First-principles data

We ran PBEsol ΔSCF on r2SCAN+rVV10 geometries on an O atom (bonded to C, and to 2 W of the surface) of intact adsorbed acetic acid on bare W(110) (coverage 0.88 per nm²) (remark: not checked against measurements; at best metastable, as a reacted form is lower) and found that its O 1s core-electron binding energy shift (ΔCEBE) relative to O bound to C in an isolated AcOH molecule once the adsorbate-free substrate's work function is added is -1.55 eV.

We ran r2SCAN ΔSCF on an O atom (neighbours Ga at 1.87 Å (which has 3 O), Zn at 2.04 Å (4 O), In at 2.18 Å (5 O), In at 2.29 Å (6 O); 3.25 Å from the defect) at an O vacancy (charge 0; the missing O was bonded to 1 In and 2 Ga; nearest metals Ga at 1.7 Å, In at 2.0 Å, Ga at 2.1 Å, Ga at 3.0 Å and Zn at 3.3 Å) in amorphous InGaZnO4 (cooled at 270 K/ps) (remark: not checked against measurements; a learned potential made the glass) and found that its O 1s core-level binding energy shift relative to the O average in the defect-free film is -0.48 eV.

When an O atom (neighbours In at 2.10 Å (which has 5 O), In at 2.16 Å (4 O), In at 2.26 Å (6 O), In at 2.45 Å (6 O); 2.27 Å from the defect) at an O vacancy (charge +2; the missing O was bonded to 3 In; nearest metals In at 2.1 Å, In at 2.2 Å, In at 2.3 Å, In at 3.2 Å and In at 3.3 Å) in non-crystalline In–Ga–Zn oxide with [In]:[Ga]:[Zn] = 3:1:1 is calculated with HSE06 ΔSCF on r2SCAN geometries (remark: not checked against measurements; a learned potential made the glass; without the cell's charged background, about 0.2 eV higher per unit of positive charge), the O 1s core-level binding energy shift relative to the O average in the defect-free film is 0.27 eV.

We ran r2SCAN ΔSCF on an O atom (neighbours Zn at 1.93 Å (which has 5 O), Zn at 1.98 Å (4 O), Zn at 2.01 Å (4 O), In at 2.25 Å (6 O)) in amorphous In-Zn oxide (In:Zn = 1:1) (defect-free, quenched sample 3) (remark: not checked against measurements; a learned potential made the glass) and found that its O 1s core-level binding energy shift relative to the O average in the defect-free film is -0.11 eV.